{"compound": "rhombohedral Al2VO(BO3)2", "space_group": "No. 155", "method": "r2SCAN+U and HSE06", "highest polar longitudinal frequency [cm-1]": 1415}
{"compound": "hexagonal Sr3Ca3As4P2", "space_group": "No. 189", "method": "r2SCAN and r2SCAN+rVV10", "highest polar longitudinal frequency [cm-1]": 266}